First-principles data

At the GGA-PBEsol level, FeNi5 [P-6m2] shows a magnetization M of 0.93 μ_B/atom. At the HSE level, tetragonal RuMnYSi<sub>2</sub> [I-4m2, tetragonal] shows a magnetization M of 0.59 μ_B/atom. According to HSE, BaIr2Co [R3m] has a magnetization M of 0.63 μ_B/atom. At the HSE level, MgSc2Rh [P4mm] (at 6 GPa) shows a magnetization M of 0.25 μ_B/atom. At the rVV10 level, triclinic RhO<sub>2</sub>F<sub>6</sub> [P-1, triclinic] (under 4 GPa) shows a magnetization M of 0.11 μ_B/atom. At the vdW-DF-C09 level, cubic PdNiMg<sub>2</sub> [Fm-3m, cubic] (lattice parameters set to Mg<sub>2</sub>NiCu values) shows a magnetization M of 0.00 μ_B/atom. According to r2SCAN-L, tetragonal GaIr<sub>2</sub>Mn [P4/mmm, tetragonal] has a magnetization M of 1.00 μ_B/atom. According to rVV10, trigonal VHfSe<sub>3</sub>Te [P3m1, trigonal] has a magnetization M of 0.19 μ_B/atom. According to LDA (VWN), VSnS2Se2 [P-3m1] (+2% biaxial strain in the (0001) plane) has a magnetization M of 0.18 μ_B/atom. At the GGA-PBEsol level, trigonal Ni<sub>3</sub>Ir<sub>5</sub>Co [P31m, trigonal] shows a magnetization M of 0.20 μ_B/atom. At the mBEEF level, C15 Co<sub>2</sub>Ta shows a magnetization M of 0.95 μ_B/atom. At the r²SCAN level, Mg3NiO4 [Pm-3m] (-1.5% uniaxial strain along [110]) shows a magnetization M of 0.00 μ_B/atom. According to DFT-LDA, trigonal Fe<sub>3</sub>As<sub>2</sub> [P-3m1, trigonal] has a magnetization M of 0.12 μ_B/atom. At the DFT-LDA level, tetragonal Al<sub>3</sub>Mn<sub>4</sub>Si [P4/mmm, tetragonal] (+2.25% biaxial strain parallel to (001), zero out-of-plane strain) shows a magnetization M of 0.75 μ_B/atom. According to GGA-PBEsol, trigonal Ir<sub>6</sub>CoFe<sub>2</sub> [P-31m, trigonal] has a magnetization M of 0.71 μ_B/atom. At the r²SCAN level, rhombohedral GaNiF<sub>6</sub> [R-3, rhombohedral] shows a magnetization M of 0.38 μ_B/atom. According to rVV10, MgFePt2 [P4/mmm] has a magnetization M of 0.87 μ_B/atom. At the optB88-vdW level, tetragonal PtMn<sub>2</sub>Mo [P4/mmm, tetragonal] (lattice parameters set to CrMn<sub>2</sub>Pt values) (remark: doubtful) shows a magnetization M of 0.43 μ_B/atom. According to r2SCAN+SOC, tetragonal Co<sub>2</sub>TaMg [P4/mmm, tetragonal] has a magnetization M of 0.33 μ_B/atom. At the HSE level, monoclinic FeRbS<sub>2</sub> [C2/c, monoclinic] shows a magnetization M of 0.00 μ_B/atom. At the DFT-LDA level, rhombohedral SnMn<sub>2</sub>CdO<sub>6</sub> [R3, rhombohedral] (lattice parameters set to ZnMn<sub>2</sub>SnO<sub>6</sub> values) shows a magnetization M of 0.79 μ_B/atom. According to vdW-DF2, cubic VNi [Pm-3m, cubic] (lattice parameters set to MoV values) has a magnetization M of 1.02 μ_B/atom. At the PBEsol+U level, tetragonal Mn<sub>3</sub>Ti<sub>2</sub>Y [P4/mmm, tetragonal] shows a magnetization M of 0.59 μ_B/atom. According to TM, L11 NiCu (remark: doubtful) has a magnetization M of 0.03 μ_B/atom.